Computed values

* Al3BN2As2 (space group Cm): SG4 density of states within about 0.2 eV of the Fermi energy 0.069 states/eV per atom
* SnInCu (space group F-43m): r2SCAN+D3(BJ)-ATM density of states within about 0.2 eV of the Fermi energy 0.338 states/eV per atom, avg. Fermi velocity vF 11.62 10⁵ m/s
* Ga2ZnCuSr (space group I-4m2), at the lattice parameters of SrAuZnGa2: DFT-HSE06 density of states within about 0.2 eV of the Fermi energy 0.417 states/eV per atom
* YHfAu2Ge2 (space group P-3m1): DFT-r2SCAN (remark: doubtful: it relaxed to a cell whose proportions differ from the given one's by over 8%) density of states within about 0.2 eV of the Fermi energy 0.494 states/eV per atom
* Cu3YCa2 (space group P4/mmm): DFT-PBEsol density of states within about 0.2 eV of the Fermi energy 0.715 states/eV per atom, isotropic shear modulus μ (Hill approximation) 25.47 GPa, Young's modulus (Voigt–Reuss–Hill average) 65.22 GPa, second-order elastic constant C11 79.07 GPa, second-order elastic constant C12 33.24 GPa, second-order elastic constant C13 34.32 GPa
* SnSi4Ge2C (space group Pm), +2% isotropic strain within the (001) plane: DFT (LDA) density of states within about 0.2 eV of the Fermi energy 0.104 states/eV per atom, E(ε) − E(0) 8.195 meV atom⁻¹, average of the two in-plane principal stresses (tension taken as positive) 3.589 GPa
* Zr2LaBaO6 (space group P4/mmm): optPBE-vdW density of states within about 0.2 eV of the Fermi energy 0.476 states/eV per atom
* GaCuPdIr (space group F-43m): DFT (LDA) density of states within about 0.2 eV of the Fermi energy 0.345 states/eV per atom, avg. Fermi velocity vF 5.698 10⁵ m/s